Simulation summary

[r2SCAN+rVV10//rev-vdW-DF2] atomic H adsorbed on Ru(10-15) precovered with 2.4 Me-amd per nm², 1.69 nm² cell, Me-amd: N,N'-dimethylacetamidinate (remark: the same calculation in rev-vdW-DF2 missed its lab check on clean surfaces; the clean surface's cell may differ in width): change in adsorption energy from the clean surface (positive if weaker) = 0.07 eV
[optB88-vdW//rev-vdW-DF2] CH₃ adsorbed on Mo(110) with a precoverage of 1.7 C₆H₆ nm⁻², 1.75 nm² surface supercell (remark: the same calculation in rev-vdW-DF2 missed its lab check on clean surfaces; the clean surface's cell may differ in width): change in adsorption energy from the clean surface (positive if weaker) = 0.08 eV
[optB88-vdW//rev-vdW-DF2] CO₂ adsorbed on Rh(211) with a precoverage of 5.6 CO nm⁻², 1.07 nm² surface supercell (remark: the same calculation in rev-vdW-DF2 missed its lab check on clean surfaces; it binds differently on the clean surface): change in adsorption energy from the clean surface (positive if weaker) = 0.21 eV